Calculated properties

SrCoAsO2 [P4/mmm] / PET-OMat-S (machine-learned potential) (remark: without LO-TO splitting) / highest zone-center phonon 327 cm⁻¹
CdTiCl₆, nanosheet, biaxially strained in plane by +2.4% / RPBE (remark: without LO-TO splitting) / highest zone-center phonon 336 cm⁻¹
RbSrLaMoO₆ [F4̄3m] / MACE-MPA-0 (machine-learned potential) (remark: without LO-TO splitting) / highest zone-center phonon 792 cm⁻¹
ordered In₀.₅Ga₀.₅S [P6̄m2], +1.5% isotropic strain within the (0001) plane / MACE-MPA-0+D3(BJ) (machine-learned potential) (remark: without LO-TO splitting) / highest zone-center phonon 314 cm⁻¹